Simulation summary

We ran transition-state theory on RPBE//r2SCAN+rVV10 on the reaction SnCl2(g) → SnCl2* (addition to dangling bonds; the Sn atom bridges the two sites) at two bonded surface atoms (bare Si and bare Si) on otherwise H-terminated Si(110) (1.25 nm² surface cell) (remark: r2SCAN+rVV10 missed its lab check on barriers; a barrierless path may exist; a lower path may exist) and found that its log10 of the gas-surface reaction rate in s⁻¹ per free site at a reactant gas pressure of 1 Torr and 800 °C is 1.6, its log10 of the gas-surface reaction rate in s⁻¹ per free site at a reactant gas pressure of 1 Torr and 1000 °C is 1.6, its log₁₀ of the first-order rate constant for reaction from the adsorbed state, in s⁻¹, at 400 °C is 11.4, its log₁₀ of the first-order rate constant for reaction from the adsorbed state, in s⁻¹, at 600 °C is 11.7 and its log₁₀ of the first-order rate constant for reaction from the adsorbed state, in s⁻¹, at 800 °C is 11.8.

We ran transition-state theory on HSE06-D3(BJ)//r2SCAN+rVV10 with a CCSD(T) cluster correction on the etch step (*N)2(*NH)Si(OH) + HF(g) → (*N)2SiF(OH)···*NH2 (HF adding across the Si-N back bond (to *NH), with a neighbouring group of the surface as the proton's relay) on β-Si3N4(0001) surface with 6.0 OH groups and 6.0 NH groups per nm² (1.50 nm² surface cell) (remark: r2SCAN+rVV10 missed its lab check on barriers; the surface is metastable, as it has a lower form) and found that its log₁₀[r(1 Torr, 25 °C)/s⁻¹] for reaction from the gas phase (r per free site) is -12.0, its log₁₀[r(1 Torr, 250 °C)/s⁻¹] for reaction from the gas phase (r per free site) is -5.9, its log₁₀[r(1 Torr, 600 °C)/s⁻¹] for reaction from the gas phase (r per free site) is -2.6, its base-10 logarithm of the first-order rate constant in s⁻¹ for reaction of the adsorbed reactant at 25 °C is -7.9, its base-10 logarithm of the first-order rate constant in s⁻¹ for reaction of the adsorbed reactant at 250 °C is 0.8 and its base-10 logarithm of the first-order rate constant in s⁻¹ for reaction of the adsorbed reactant at 600 °C is 5.4.

We ran transition-state theory on r2SCAN+rVV10 on the etch step (*O)SiF3 + HF(g) → *OH + SiF4(g) (HF breaking the last Si-O back bond; once the site has reacted with 2 HF) on amorphous SiO2 with an OH coverage of 4.1 nm⁻² (starting geometry around one Si atom: Si-F bonds of 1.56, 1.57 and 1.57 Å, Si-O bond of 1.60 Å, in a cell of 1.45 nm²) (remark: this method missed its lab check on barriers; a lower path may exist; one patch of a glass that a learned potential made; one site of one small amorphous model; the surface is metastable, as it has a lower form) and found that its log10 of the rate of passing over the activation barrier in s⁻¹ per available site, gas reactant at 1 Torr, 25 °C is -8.7, its log10 of the rate of passing over the activation barrier in s⁻¹ per available site, gas reactant at 1 Torr, 250 °C is -4.0, its log10 of the rate of passing over the activation barrier in s⁻¹ per available site, gas reactant at 1 Torr, 600 °C is -1.4, its log10 of the first-order rate constant in s⁻¹ for reaction of the adsorbed reactant at 25 °C is -7.0, its log10 of the first-order rate constant in s⁻¹ for reaction of the adsorbed reactant at 250 °C is 1.3 and its log10 of the first-order rate constant in s⁻¹ for reaction of the adsorbed reactant at 600 °C is 5.7.

When the reaction Si-H* + BCl3 → Si-BCl2* + HCl (ligand exchange on a hydrogen-ended surface) on dimerized Si0.5Ge0.5(100)-2×1 with one H adsorbed at each end of every dimer (1.22 nm² surface cell) is calculated with transition-state theory on RPBE//r2SCAN+rVV10 (remark: not checked against measurements; one random arrangement of the alloy), the log10 of the gas-surface reaction rate in s⁻¹ per free site at a reactant gas pressure of 1 Torr and 100 °C is -23.9, the log10 of the gas-surface reaction rate in s⁻¹ per free site at a reactant gas pressure of 1 Torr and 200 °C is -18.4, the log10 of the gas-surface reaction rate in s⁻¹ per free site at a reactant gas pressure of 1 Torr and 300 °C is -14.8 and the log10 of the gas-surface reaction rate in s⁻¹ per free site at a reactant gas pressure of 1 Torr and 400 °C is -12.2.